4H-SiC (P63mc), As on Si's site next to Ti on Si's site, 4H polytype, charge 0, spin 1/2, on the hexagonal site of Si and the quasi-cubic site of Si, about Cs symmetry, nucleus: C with 3 Si at 1.83 to 1.84 Å and 1 Ti at 2.07 Å, 2.07 Å from the atom with the most spin / DD-PBE0 on HSE06 geometries / isotropic ¹³C hyperfine coupling a -8.79 MHz / axial ¹³C hyperfine coupling b (A∥ = a + 2b) 1.34 MHz / net spin on the atom (in its Voronoi cell) 0.021 electrons
C (No. 227), pair made of substitutional Mg and substitutional Si, charge -1, spin 1/2, about Cs symmetry, nucleus: C with 4 C at 1.52 to 1.55 Å, 4.33 Å from the atom with the most spin / HSE06 / isotropic ¹³C hyperfine coupling a 18.3 MHz / axial ¹³C hyperfine coupling b (A∥ = a + 2b) 1.15 MHz / net spin on the atom (in its Voronoi cell) 0.012 electrons / net s spin on the atom (in its PAW sphere) 0.002 electrons / net p spin on the atom (in its PAW sphere) 0.004 electrons
h-BN (P63/mmc), C on B's site next to a vacancy of B, at the measured lattice, charge 0, spin 1, about Cs symmetry, nucleus: C with 3 N at 1.30 to 1.40 Å, part of the defect, 3.97 Å from the atom with the most spin / DD-PBE0 on HSE06 geometries (remark: not fully relaxed) / isotropic ¹³C hyperfine coupling a -0.93 MHz / axial ¹³C hyperfine coupling b (A∥ = a + 2b) 1.28 MHz / net spin on the atom (in its Voronoi cell) -0.006 electrons